DFT results

formula & system & functional & remark & result \\
\hline
SiO2/Si(001) & Si dangling bond (backed by three Si, a model of the Pb1 centre) with added NH2 near the interface, 0.7 Å from interface 2 on the Si side & HSE06 & one site in one model & net spin magnetic moment in charge state 0 0.00 Bohr magnetons \\
O vacancy in the vicinity of the a-In3GaZn2O8/a-Al2O3 interface & 2.3 Å from interface 1 in a-In3GaZn2O8, coordinated by 2 Ga and 1 Zn & HSE06 & one site in one model & net spin magnetic moment in charge state +1 1 Bohr magnetons; shortest Ga-Zn distance across the vacancy in charge state +1 2.83 Å; max. Hirshfeld spin per atom (Ga, q = +1) 0.34 Bohr magnetons \\
H interstitial near the amorphous HfO2/amorphous In3GaZn2O8 interface & site in a-In3GaZn2O8 at 3.0 Å from interface no. 1, coordinated by 1 O in the +1 state and by 2 O in the -1 state & HSE06 & one site in one model; the H stays a proton, with its electrons on the stack's own atoms; its depth differs with its charge & net spin magnetic moment in charge state -1 0.00 Bohr magnetons; minimum bond length at the H atom (H–O bond), charge state -1 1.052 Å; q_IAO(H), charge state -1 0.36 e \\
vacant Si site near the interface between a pseudomorphic Si0.5Ge0.5 layer and its Si(001) substrate & 2.0 Å on the Si side of interface 1, site bonded to 4 Si atoms & HSE06 & one site in one model & net spin magnetic moment in charge state +1 1 Bohr magnetons; shortest Si···Si separation across the vacancy, charge state +1 3.18 Å; max. Hirshfeld spin per atom (Si, q = +1) 0.44 Bohr magnetons \\
Sb_Se defect in a free-standing 2H-MoSe2 monolayer & - & HSE06 & such sites, shapes and spins missed their lab check & net spin polarization N_↑ − N_↓ in the -1 charge state 0.0 Bohr magnetons; distance from Sb to the nearest Mo atom, charge state q = -1 2.74 Å; q_Bader(Sb), charge state -1 0.02 e \\
an O vacancy near the interface of nitrided SiO2 on the polar faces of 4H-SiC & 1.5 Å into the amorphous SiO2 from interface 2, the C face, (000-1), of 4H-SiC against nitrided SiO2, at a site bonded to 2 Si & HSE06 & one site in one model & net spin magnetic moment in charge state +1 1 Bohr magnetons; shortest Si···Si separation across the vacancy, charge state +1 3.34 Å; max. Hirshfeld spin per atom (Si, q = +1) 0.60 Bohr magnetons \\
substitutional Mg on an Zn site with added H near the amorphous Al2O3/amorphous InGaZn4O7 interface & distance from interface 1 into the amorphous InGaZn4O7: 2.4 Å & HSE06 & one site in one model & net spin magnetic moment in charge state +1 0.00 Bohr magnetons \\
V_O + H near the interface of a-HfO2 on a-SiO2 & distance from interface 1 into the amorphous HfO2: 0.3 Å & HSE06 & one site in one model & net spin magnetic moment in charge state 0 1 Bohr magnetons; minimum bond length at the H atom (H–Si bond), charge state 0 1.501 Å; q_IAO(H), charge state 0 -0.21 e; max. Hirshfeld spin per atom (Hf, q = 0) 0.32 Bohr magnetons \\
O vacancy in the vicinity of the a-Al2O3/a-ZrO2 interface & a-ZrO2 side, 1.8 Å from interface 1, site with 4 Zr nearest neighbors & HSE06 & one site in one model & net spin magnetic moment in charge state 0 0.00 Bohr magnetons; shortest Zr···Zr separation across the vacancy, charge state 0 3.15 Å \\
Hf-site Cr in free-standing 1T-HfS2 single layer & - & HSE06 & the spin is unsure; may be a broken-symmetry spin state; a carrier spreads over the cell; such sites, shapes and spins missed their lab check & net spin polarization N_↑ − N_↓ in the 0 charge state 2 Bohr magnetons \\
interstitial Co inside the layer in free-standing monolayer 1T-PtSe2 & - & HSE06 & the spin is unsure; such sites, shapes and spins missed their lab check & net spin polarization N_↑ − N_↓ in the +1 charge state 2 Bohr magnetons; net spin polarization N_↑ − N_↓ in the -1 charge state 4 Bohr magnetons \\
an O vacancy near the interface of SiO2 on Si3N4 & 2.7 Å into the amorphous SiO2 from interface 1, at a site bonded to 2 Si & HSE06 & one site in one model & net spin magnetic moment in charge state +2 0.00 Bohr magnetons; shortest Si···Si separation across the vacancy, charge state +2 4.71 Å \\
Si dangling bond (backed by two Ge and one Si) with added SH near the interface of HfO2/SiO2 on Si0.75Ge0.25(001) strained to Si & lower Si0.75Ge0.25 (001) face against SiO2, interface 4, 0.6 Å into Si0.75Ge0.25 & HSE06 & one site in one model & net spin magnetic moment in charge state 0 0.00 Bohr magnetons \\
an adatom of Ni on free-standing monolayer 1T-HfSe2 & - & HSE06 & such sites, shapes and spins missed their lab check & net spin polarization N_↑ − N_↓ in the -1 charge state 1 Bohr magnetons; distance from Ni to the nearest Se atom, charge state q = -1 2.29 Å; elevation of the nickel atom above the sheet's outer plane of atoms with charge -1 0.12 Å; q_Bader(Ni), charge state -1 -0.09 e; net spin polarization N_↑ − N_↓ in the -2 charge state 0.0 Bohr magnetons; distance from Ni to the nearest Se atom, charge state q = -2 2.30 Å \\
Ir_W defect in a free-standing 2H-WS2 monolayer & - & HSE06 & such sites, shapes and spins missed their lab check & net spin polarization N_↑ − N_↓ in the +2 charge state 1 Bohr magnetons; distance from Ir to the nearest S atom, charge state q = +2 2.34 Å; q_Bader(Ir), charge state +2 0.32 e; net spin polarization N_↑ − N_↓ in the +1 charge state 0.0 Bohr magnetons; distance from Ir to the nearest S atom, charge state q = +1 2.32 Å; q_Bader(Ir), charge state +1 0.32 e \\
substitutional W on an Ga site with added H near the amorphous Al2O3/amorphous InGaZnO4 interface & distance from interface 1 into the amorphous InGaZnO4: 0.5 Å & HSE06 & one site in one model; the passivant doesn't stay bonded at the defect & net spin magnetic moment in charge state +3 1 Bohr magnetons; max. Hirshfeld spin per atom (W, q = +3) 0.77 Bohr magnetons \\